Simulation summary

compound & case & method & remark & result \\
\hline
vapor-phase Ga(SiH$_3$)$_2$ splitting into neutral Ga(SiH$_3$) and SiH$_3$ fragments & - & r2SCAN-D4//ωB97X-D3(BJ) & not checked against measurements & bond dissociation energy at 0 K 1.56 eV \\
OH-covered SiO$_2$ (101) surface (α-cristobalite model) with 4.9 (Si-O)3Si-OH groups per nm² & etch step (*NH)(*O)2SiF + HF(g) + H2O(g) → (*O)2SiF2···*NH2 + H2O(g) (HF adding across the Si-N back bond, with H2O as the proton's relay; NH in place of one of the site's O neighbours), cell area 1.63 nm² & ωB97M-V//r2SCAN+rVV10 & r2SCAN+rVV10 missed its lab check on barriers & activation barrier relative to the adsorbed state 0.95 eV; saddle-point energy relative to the separated reactants -0.15 eV; backward barrier from the adsorbed product state 0.81 eV \\